Calculated properties

HSE06 on r2SCAN geometries gives an O atom (bonded to 3 Ga; 2.92 Å from the defect) at an O vacancy (charge 0; the missing O was bonded to 1 In and 2 Ga; nearest metals Ga at 1.6 Å, Ga at 2.1 Å, In at 2.2 Å, Ga at 3.0 Å and Ga at 3.3 Å) in a-InGaO (In:Ga = 1:5) (remark: such values missed their lab check; a learned potential made the glass) a NQCC C_Q for ¹⁷O of 4.98 MHz.
RPBE//r2SCAN+rVV10 predicts that the reaction NH3(g) + C2H5* → NH2* + C2H6(g) (exchange with a surface group; the molecule's H atom bonds to the surface group's C atom, and the rest of the molecule stays on the surface) at a surface Ga atom on GaN (11-20) surface, otherwise clean (H bonded to a neighbouring N, A = 1.14 nm² per cell) (remark: not checked against measurements) has an adsorption energy before reaction (negative if bound) of -1.22 eV, a reaction energy from separated reactants to separated products of 0.09 eV, a reaction energy at the most stable site found, from separated reactants to separated products of -0.69 eV, an energy change from separated reactants to products still adsorbed on the surface of 0.35 eV and an energy needed to release the adsorbed product into the gas phase of -0.26 eV.
HSE06 + one-dimensional multiphonon theory predicts that a F_O-C_Si pair in α-quartz SiO2 (total magnetic moment 0 μB for q = +1 and 1 μB for q = 0, metastable configuration at q = 0) (remark: such values missed their lab check badly, and real capture can be far faster) has a direct nonradiative multiphonon hole capture cross section at T = 300 K, initial charge state 0 of 4.1e-23 cm², a direct nonradiative multiphonon hole capture cross section at T = 150 K, initial charge state 0 of 1.6e-23 cm², a direct nonradiative multiphonon hole capture cross section at T = 450 K, initial charge state 0 of 2e-22 cm², a hole capture coefficient Cp at 300 K by direct multiphonon capture, initial charge state 0 of 2.3e-16 cm³/s and an Ea(σp) near 300 K, q = 0 before capture of 0.07 eV.
rev-vdW-DF2 gives an ordered monolayer of the phosphonic acid C11H25O4P (R-PO(OH)2 → RPO3H* + ½ H2, R = 11-hydroxyundecyl) on bare Ta(110) (5.21 molecules per nm², 2 per cell) a total number of gauche linkages in the tails of 0 per cell, a mean molecule–substrate bond count of 2.5 per molecule and an average length of the bonds between the molecule's oxygen and surface tantalum of 2.23 angstrom.
rev-vdW-DF2 predicts that the reaction N2* → 2 N* on Pt(111) (remark: not checked against measurements) has a reaction energy E_rxn, non-interacting separate adsorbates of 0.62 eV.
r2SCAN predicts that interstitial H in amorphous In-Sn-Zn oxide (In:Sn:Zn = 4:1:1) (charge +1, as a hydroxyl whose O is bonded to Zn at 2.00 Å, Zn at 2.23 Å, Sn at 2.24 Å, with the next O 1.7 Å from H) (remark: a learned potential made the glass; this method's wavenumbers just missed their lab check) has a harmonic O–H bond-stretching wavenumber of 3150 cm-1, an O–H bond distance of 0.992 angstrom and a net charge on H by Bader partitioning of 0.61 e.
PBEsol on HSE06 geometries gives a N_O-Hf_Ge pair in α-quartz GeO2 (charge +1, spin 1, about C1 symmetry, nucleus: O with 1 Ge at 1.73 Å and 1 Hf at 1.92 Å, 2.82 Å from the atom with the most spin) a ¹⁷O A_iso of -4.56 MHz, a ¹⁷O dipolar hyperfine coupling T (A∥ = a_iso + 2T) of -2.90 MHz, an e²qQ/h for ¹⁷O of -4.65 MHz and an integrated spin magnetization in the atom's Voronoi volume of 0.036 electrons.
PBE0-D3(BJ)/SMD//B3LYP-D4 predicts that the aqueous cleavage of the Ge-Si bond of GeH(OH)2-SiH3 (a cluster model of SiGe) by HF with H3O⁺ (3 further explicit waters, etchant at 1 mol/L, its parts already together, associative path) (remark: this method missed its lab check; the change with temperature is unreliable; ωB97M-V's barriers for Ge and SiGe are far above those from measured etch rates) has a base-10 logarithm of the per-bond Eyring rate in s⁻¹ at 80 °C and a pre-associated etchant concentration of 1 mol L⁻¹ of -13.6.
HSE06 on r2SCAN geometries predicts that Zn2SnO4 (P4122):Hf_Zn 6.25%, 1.5×10²¹ cm⁻³ (neutral dopants periodically arranged on sites of symmetry 2 with 6-fold oxygen coordination, undoped lattice constants from r2SCAN, SOC omitted) (remark: not checked against measurements; another form is close in energy, and other methods may prefer it) has a doping-induced shift of the lowest VBM-derived level of -0.448 eV, a SW of the lowest VBM sublevel of 9 %, a doping-induced shift of the second-lowest sublevel of the split valence band edge of -0.101 eV, a spectral weight carried by the second-lowest component of the split valence band maximum of 47 %, a shift upon doping of the third-lowest split VB-edge level of 0.028 eV and a spectral weight of level 3 (third-lowest in energy) of the split valence band edge of 25 %.
HSE06 on r2SCAN geometries gives a Zn atom (bonded to 4 O; 3.03 Å from the defect) at interstitial H (charge -1; as H on metal; nearest metals Zn at 1.6 Å, Zn at 1.7 Å, Ga at 2.7 Å, Zn at 3.0 Å and Ga at 3.5 Å) in amorphous Ga-Zn oxide (Ga:Zn = 1:2) (remark: such values missed their lab check; a learned potential made the glass; usually not the lowest form at this charge; includes a lasting rearrangement of the glass) a ⁶⁷Zn quadrupolar coupling constant C_Q of -23.1 MHz.
HSE06 predicts that a H_i-Ti_Hf pair in hafnon (HfSiO4) (charge 0, spin 1/2, about C1 symmetry, nucleus: O with 1 Si at 1.61 Å, 1 Ti at 2.09 Å and 1 Hf at 2.21 Å, 2.09 Å from the atom with the most spin) has a smallest-magnitude principal value of the ¹⁷O hyperfine tensor of 0.22 MHz, a ¹⁷O principal hyperfine coupling constant (middle by magnitude) of 6.57 MHz, a ¹⁷O principal hyperfine coupling constant (largest in magnitude) of 7.49 MHz and an A_iso^core(¹⁷O) of 1.02 MHz.
DD-PBE0 on HSE06 geometries gives a V_O-Ca_Ga pair in beta-Ga2O3 (charge +2, spin 1/2, on the Ga site with 4 O at a mean 1.84 Å and the O site with 3 Ga at a mean 1.91 Å, about C1 symmetry, nucleus: O with 3 Ga at 1.86 to 1.90 Å, 2.89 Å from the atom with the most spin) a ¹⁷O A_iso of -3.67 MHz, a ¹⁷O dipolar hyperfine coupling T (A∥ = a_iso + 2T) of -4.98 MHz, an e²qQ/h for ¹⁷O of 5.88 MHz and an integrated spin magnetization in the atom's Voronoi volume of 0.025 electrons.
RPBE at r2SCAN's lattice predicts that an O_i-Hf_Y pair in cubic Y2O3 (space group Ia-3, no. 206) (charge -1, C1 symmetry, local vibrational mode: the 2nd highest of 3) (remark: its lab check passed, but had no case like this; may lie within the host's longitudinal optical band) has a harmonic wavenumber of 628 cm-1.
PBEsol (partly with r2SCAN force constants) + T-matrix and Boltzmann transport gives the Cl_O defect in rutile SnO2 (space group P42/mnm, no. 136) (q = +1, defect density 1×10²⁰ cm⁻³, without phonon-carrier scattering, orientational average) (remark: the same calculation in r2SCAN missed its lab check on dopants that give free carriers; the defect's scattering is probably a little low) a kL (T = 300 K, boundary scattering length 20 nm) of 9.59 W/m·K, a kL (T = 300 K, boundary scattering length 100 nm) of 16.9 W/m·K and a kL (T = 300 K, boundary scattering length 1000 nm) of 25.2 W/m·K.
ωB97M-V/SMD//B3LYP-D4 predicts that the first transition state in the aqueous oxidation of the Si-Si bond of Si(SiH3)(OH)2-SiH3 (a cluster model of silicon) by HO2⁻ (2 further explicit waters, etchant at 1 mol/L, multistep oxidation; at this point: Si-O forms) has a Wiberg bond index of the Si–Si bond to the leaving group of 0.90, an intrinsic atomic orbital partial charge on the central silicon atom of 1.11 e, a leaving Si atom charge (IAO) of 0.29 e and a Wiberg bond index (WBI) for the incipient Si–O bond of 0.20.
harmonic transition-state theory on rev-vdW-DF2 predicts that the reaction Ti(CH3)2Cp2* + H* → Ti(CH3)2(Cp)* + CpH* on Si-terminated C49-TiSi2(021) (axes a < c < b) (remark: this method missed its lab check on barriers; the saddle is only one stage's, and another may be higher; the barrier may be far too high, as the path may not begin at the reactant's lowest pose; DFT didn't follow the whole path) has a lg(kf/s⁻¹) at 200 °C, site-normalised, unit coverages of -7.3, a lg(kf/s⁻¹) at 300 °C, site-normalised, unit coverages of -3.7, a lg(kf/s⁻¹) at 400 °C, site-normalised, unit coverages of -1.1 and a base-10 logarithm of the per-site reverse rate constant in s⁻¹ at 300 °C and unit coverages of -3.5.
rev-vdW-DF2//r2SCAN+rVV10 gives the etch step (*Si)GeF3 + HF(g) → *SiH + GeF4(g) (HF breaking the last Ge-Si back bond; once the site has reacted with 2 HF) on Si0.5Ge0.5(100)(2×1) with two H per dimer (one on each atom) (reacting Ge initially has nearest neighbors F at 1.73, 1.75 and 1.75 Å and Si at 2.39 Å and loses its bond to the one at 2.39 Å, 1.22 nm² cell) (remark: not checked against measurements; may include the relief of strain in an etched pit; one random arrangement of the alloy) a reaction energy from separated reactants to separated products of 0.33 eV, a relative energy of the adsorbed product state (separated reactants = 0) of 0.02 eV and an energy required to desorb the volatile reaction product of 0.31 eV.
HSE06 gives nitrogen vacancy near the interface of (0001)-oriented GaN with HfO2 (0.9 Å into GaN from interface 2, N-polarity (000-1) face of GaN touching HfO2, 3 bonds to Ga and 1 to Hf) (remark: one site in one model; a metastable level; the defect moves or rebonds away from this site; includes a wider rearrangement of the stack; this method missed its lab check) a Fermi level above the amorphous HfO2 VBM at which charge states +2 and +1 have equal formation energy of 3.66 eV and a CTL (+2/+1) depth below the a-HfO2 CBM of 1.90 eV.
r2SCAN-D4/SMD//B3LYP-D4 predicts that NH4⁺-assisted W–O cleavage by aqueous HF2⁻ in the WO2(OH)-OWO2OH model of WO3 (via initial addition of the incoming ligand to the metal, 1 M etchant as a preformed complex, 3 added explicit waters) (remark: this method missed its lab check; the vibrations don't confirm a saddle; the metal has fewer neighbors than in many solids, so may react far more easily than its film; the metal may hold too few waters; ωB97M-V's barriers on metals are below measured ones; forms with a further bridge, which can be much lower, were left out) has a largest free energy barrier at 25 °C measured from the reactants or any preceding minimum of 53.4 kJ mol⁻¹ and a base-10 logarithm of the per-bond Eyring rate in s⁻¹ at 25 °C and a pre-associated etchant concentration of 1 mol L⁻¹ of 3.4.
LAK ΔSCF on r2SCAN geometries predicts that a Zn atom (neighbours O at 1.90, 1.97, 1.98 and 2.00 Å; nearest metal Zn at 2.68 Å) in amorphous In-Ga-Zn-O (In:Ga:Zn = 5:1:3) (melt-quench model no. 6, without defects) (remark: not checked against measurements; a learned potential made the glass) has a Zn 2p BE shift vs. mean Zn BE of the defect-free film of -0.03 eV.
harmonic transition-state theory on optB88-vdW//rev-vdW-DF2 gives the reaction Ni(Me-amd)* + H* → Ni* + HMe-amd* on Al-terminated NiAl(100) (HMe-amd: N,N'-dimethylacetamidine, Me-amd: N,N'-dimethylacetamidinate) (remark: the same calculation in rev-vdW-DF2 missed its lab check on barriers) a lg(kf/s⁻¹) at 200 °C, site-normalised, unit coverages of -3.2, a lg(kf/s⁻¹) at 300 °C, site-normalised, unit coverages of -0.4, a lg(kf/s⁻¹) at 400 °C, site-normalised, unit coverages of 1.6 and a base-10 logarithm of the per-site reverse rate constant in s⁻¹ at 300 °C and unit coverages of 2.2.
rev-vdW-DF2 predicts that a bilayer of GaSe-type GaInS2 (S-Ga-In-S from the bottom) on SnSe2 in AbC AccA stacking (stacking sequence read from the bottom up, capital letters denote anions, lattice-matched by strain) (remark: not checked against measurements; sensitive to the choice of valence shells) has a van der Waals gap (distance between facing atomic planes) of 3.106 angstrom.
r2SCAN ΔSCF on r2SCAN+rVV10 geometries gives a surface Al atom (bonded to 6 Al, and to Cl of the adsorbate; 0.4 Å above the adsorbate-free surface's top heavy atom) beside reacted Si2Cl6 (split into Cl5Si2 (on Al) and Cl (on Al)) on Al(111) (clean surface) (θ = 0.91 nm⁻²) (remark: its lab check passed, but had no case like this; other products may be lower) an Al 2p3/2 BE (vs. EF, one-point calibration to experiment) of 73.03 eV, a XPS chemical shift of Al 2p3/2 from the substrate component of 0.38 eV, an initial-state contribution to the Al 2p3/2 core-level shift relative to the substrate peak of 0.32 eV and a screening component of the substrate-referenced aluminum 2p3/2 binding-energy shift of 0.06 eV.
ωB97M-V//ωB97X-D3(BJ) gives the homogeneous gas-phase protolytic reaction between Hf(CH3O)4 and HI producing Hf(CH3O)3I and CH3OH an Eckart-barrier tunneling enhancement factor at the highest saddle point at 100 °C of 1, an Eckart-barrier tunneling enhancement factor at the highest saddle point at 200 °C of 1, an Eckart-barrier tunneling enhancement factor at the highest saddle point at 300 °C of 1 and an Eckart-barrier tunneling enhancement factor at the highest saddle point at 400 °C of 1.
r2SCAN+rVV10 gives polar Pca2₁ ZrO2 containing Ca on 6.25% of cation sites together with compensating O-site vacancies on 3.12% of O sites ((001)-oriented film at +2% biaxial strain, single Zr30Ca2O62 special quasirandom structure) (remark: not checked against measurements; the polar phase is strongly distorted) a ⟨ε∞⟩ of 4.92.
HSE06 ΔSCF predicts that an O atom (bonded to 3 Al at 1.78 to 1.94 Å; 2.2 Å from the defect's centre; 5.3 Å into the amorphous Al2O3 from the other interface) at an O vacancy (charge +2; 5.2 Å into the amorphous Al2O3 from the interface) in a stack of amorphous Al2O3 on amorphous In3GaZn2O8 (remark: atoms' shifts narrowly missed their lab check; one small model of the interface; includes a wider rearrangement of the stack) has an O 1s BE shift vs. the same atom without the defect of 1.11 eV.
rev-vdW-DF2 gives COOH adsorbed on Mo(321) precovered with 10.8 F per nm² (1.11 nm² cell) (remark: the layer rearranges into a higher form than its reference, and a lower one may exist) an adsorbate net charge from Bader charge analysis of -0.65 e, an adsorption-induced work function shift Δφ of 0.26 eV and a top harmonic vibrational frequency of the adsorbed species of 3436 cm-1.
r2SCAN gives a N_O-Li_Mg pair in B1 MgO (charge +3, Cs symmetry, local vibrational mode: the 3rd highest of 3, shared by the defect's Li and N) (remark: its lab check passed, but had no case like this) a ν_harm(¹⁵N) − ν_harm(¹⁴N) for isotopic substitution of the defect N of -4.7 cm-1 and a harmonic frequency shift on replacing the defect's ⁷Li with ⁶Li of 43.0 cm-1.
r2SCAN+rVV10 gives a neutral Te atom on Ge's site in (110) face of germanium capped with chlorine atoms (1.36 nm² supercell) (remark: includes the strain of a crowded layer) an avg. Te-host bond length (top atomic layer) of 2.73 angstrom, an avg. Te-host bond length (Te in atomic layer 3) of 2.70 angstrom, a mean Te-host bond length, fourth atomic layer of 2.75 angstrom, a d_avg of the Te–host bonds with Te in atomic layer 6 of 2.75 angstrom and a d̄(Te–host), top layer, without the site's Cl of 2.66 angstrom.
r2SCAN+rVV10 predicts that the band of the symmetric Al-O stretch of OH bonded to two Al and Ru (mixed with the Al-O stretch of O bonded to two Al and Ru; one mode per cell) at the reacting site after the step O-H* + RuCp2 → O-Ru(C5H5)* + CpH on hydroxylated α-Al2O3(0001) (15.3 bridging OH/nm²) (1.4 nm² surface cell) (remark: the product may have lower forms; less sure, as it couples to atoms that were held) has a contribution of the assigned motion to the band of 54 %.
PBEsol on HSE06 geometries gives an O vacancy (charge 0; 4.9 Å into the amorphous GeO2 from the interface; nearest its centre are Ge at 1.6 Å, O at 2.6 Å and O at 2.9 Å) in a stack of (001)Ge/GeO2 structure (remark: atoms' shifts narrowly missed their lab check; one small model of the interface; atoms move off their sites) a defect-induced Ge 2p core-level binding-energy shift without final-state effects, for an individual atom 1.6 Å from the defect centre of -2.23 eV, a defect-induced O 1s core-level binding-energy shift without final-state effects, for an individual atom 2.6 Å from the defect centre of -0.97 eV, a defect-induced O 1s core-level binding-energy shift without final-state effects, for an individual atom 2.9 Å from the defect centre of -0.06 eV, a defect-induced Ge 2p core-level binding-energy shift without final-state effects, for an individual atom 3.1 Å from the defect centre of -0.36 eV, a defect-induced O 1s core-level binding-energy shift without final-state effects, for an individual atom 3.1 Å from the defect centre of -1.42 eV and a defect-induced Ge 2p core-level binding-energy shift without final-state effects, for an individual atom 3.2 Å from the defect centre of 0.19 eV.
rev-vdW-DF2//r2SCAN+rVV10 predicts that the etch step (*Ge)GeCl3 + Cl(g) → *Ge• + GeCl4(g) (Cl• breaking the last Ge-Ge back bond) on (111) surface of germanium with one H atop every top-layer Ge atom (1.25 nm² supercell) (remark: r2SCAN+rVV10 missed its lab check on barriers; a barrierless path may exist; any barrier to the etchant's arrival is left out; its electronic state is in doubt; semilocal DFT tends to lower or remove radicals' barriers; the saddle covers only a later part of the step) has a transition-state energy relative to the initial state of the path of 0.17 eV and a max_(i<j) (Ej − Ei) along the reaction path, including desorption of 0.31 eV.